HSE gives the O–Si(IV)–O migration pathway of hydrogen at the interface between Si(001) and SiO₂ (structure B strained by +1.0%, around site 30, Si–O–Si bridges of 153° and 157°) a formation energy relative to the atom in crystalline Si of 0.36 eV, an energy change in the hop of 0.03 eV and a migration barrier of 0.97 eV.
r2SCAN (our DFT code, on a learned potential's structure, mesh ang: 32) predicts that the Ru (101̄3) grain boundary with O at interstitial site 1 has a segregation energy per defect of -0.81 eV and a boundary energy of 0.24 J/m².
r2SCAN (our DFT code, on a learned potential's structure, mesh ang: 32) gives a Σ5(310) grain boundary in Mo with O for its tight atom a segregation energy per defect of -2.32 eV.
r²SCAN gives the Ga_Si defect coordinated to 1 Ge and 3 Si at site 1 in plane 4 of Si₀.₅Ge₀.₅/a-Ti₀.₅₀(Si,Ge)0.50 junction sample 3 a volume added by the dopant of -2.65 Å³, an energy left once the dopant is taken out of 0.0014 eV and a volume change left once the dopant is taken out, in size of 0.28 Å³.
r2SCAN (CP2K, on a learned potential's structure) gives the lithium diffusion step along O-Si⁴⁺-O (around 30, 161° and 154° Si-O-Si angles) in model A of the +1.0%-strained Si(001)–SiO₂ boundary with overall charge +1 a migration barrier of 0.89 eV.
LDA (Quantum ESPRESSO, on a learned potential's structure, mesh ang: 32) predicts that the S-doped Ir Σ3(111) GB (substitution at the open site, 3-fold cell) has a segregation energy per defect of -0.17 eV.
MP2 (Psi4, basis: jun-cc-pV(Q+d)Z) predicts that the insertion reaction of SiH₂ with the H₃C–SiH₃ σ bond has an insertion barrier of 36.69 kJ/mol.
BEEF-vdW (VASP, free layers: 2, k points: 12, layers: 4) predicts that O/Ni/Co/Ni(111) has a O adsorption energy at 1/4 ML of -1.96 eV and a change in work function at 1/4 ML of 1.02 eV.
r2SCAN (VASP, unrelaxed) gives a-Ti₀.₅₀(Si,Ge)0.50/Si₀.₅Ge₀.₅ interface model 22 with P_Ge in plane 4 (site 3, first shell of 2 Ge and 2 Si) a segregation energy from the bulk of -0.2 eV and a shift of the electron barrier of -0.650 eV.
PET-MAD (a learned potential, grain ang: 18, relaxed ang: 12) gives the Cu Σ3(110) twist GB (structure 2) containing interstitial S at site 3 and a monovacancy on the small-volume site a segregation energy per defect of -0.83 eV and an excess volume of 0.806 Å.
r2SCAN (VASP, relaxed, force limit: 0.1, k points: 4, spin orbit: False) predicts that sample 3 of the Si₀.₅Ge₀.₅/amorphous Ti₀.₆₂(Si,Ge)0.38 junction with Si replaced by Sn at site 1 of plane 1 (neighbour shell of 3 Ti, 2 Ge and 1 Si) has a segregation energy from the bulk of -0.38 eV, a shift of the electron barrier of -0.06 eV and a volume added by the dopant of 8.03 Å³.
HSE06 (VASP, layers: 4) predicts that O2 on Rh(111), with oxygen at 3/8 ML, away from the pair has a O2 dissociation barrier of 0.00 eV, a O2 dissociative adsorption energy of -2.27 eV and a work function before O2 arrives of 6.35 eV.
r2SCAN (VASP, relaxed, k points: 4) gives the selenium impurity in a cavity of the amorphous Ti₀.₅₀Si₀.₅₀ overlayer at its contact with the silicon substrate (site 2, neighbouring 2 Ti and 6 Si, sample 1) a segregation energy from the bulk of -2.21 eV, a shift of the electron barrier of 0.126 eV and a volume added by the dopant of 18.0 Å³.
CCSD(T) at the basis limit predicts that the insertion reaction of Al(NH₂) with the H₃C–SiH₃ σ bond has an insertion barrier of 151.88 kJ/mol, a reaction energy of -95.62 kJ/mol and a singlet-triplet gap of the attacker of 251.27 kJ/mol.
PET-MAD (a learned potential) gives a Σ27(115) grain boundary in Rh with P in hole 1 a segregation energy per defect of -1.86 eV and an excess volume of 0.692 Å.
a tunnelling model on HSE06 with spin–orbit coupling gives tin in place of germanium at site 1, coordinated to 4 Ni and 2 Si, inside the amorphous Ni₀.₅₀(Si,Ge)0.50 layer contacting the Si₀.₅Ge₀.₅ substrate (sample 2) a log10 of the contact resistivity in Ω cm² of -8.61.
kinetic Monte Carlo on r2SCAN (VASP) predicts that the O adlayer formed by exposing a monolayer of Pd on Au(111) to 30 langmuir of O₂ at 200 K has an oxygen coverage of 0.22 ML.
r2SCAN (VASP, relaxed) predicts that As for Si in plane 4 (site 1, with 4 Si as neighbours) at a contact of amorphous Pt0.50Si0.50 on Si, sample 3 has a segregation energy from the bulk of -0.69 eV, a shift of the electron barrier of -0.911 eV and a volume added by the dopant of 2.75 Å³.
LDA (CP2K, on a learned potential's structure) predicts that a Σ9(114) grain boundary in Mo, second form, with S in hole 3 has a specific resistance of 1.195 fΩ m².
LDA (SIESTA, on a learned potential's structure, basis: double-ζ polarised, mesh ang: 28, reach ang: 12, transmission mesh ang: 130) predicts that a Σ3(111) grain boundary in Mo with its tight atom taken out, in a 2-fold cell has a specific resistance of 0.775 fΩ m².
LDA (SIESTA, on a learned potential's structure, single-ζ) gives a Σ17(410) grain boundary in Cu with C for its tight atom a specific resistance of 0.495 fΩ m².
r²SCAN gives a-Ti₀.₅₀(Si,Ge)0.50/Si₀.₅Ge₀.₅ interface model 1 with C_Ge in plane 4 (site 3, first shell of 2 Ge and 2 Si) a volume added by the dopant of -16.5 Å³, an energy left once the dopant is taken out of 0.0016 eV and a volume change left once the dopant is taken out, in size of 0.013 Å³.
HSE06 with spin–orbit coupling gives P_Si at the a-Ni₀.₅₀Si₀.₅₀/Si contact (plane 2, site 1, 4 Si neighbours, sample 3) a segregation energy from the bulk of -1.16 eV and a shift of the electron barrier of -0.654 eV.
CCSD(T) (Psi4, basis: cc-pV(T+d)Z) predicts that SiH₂ insertion into Cl₃Si-Cl has a reaction energy of -212.44 kJ/mol.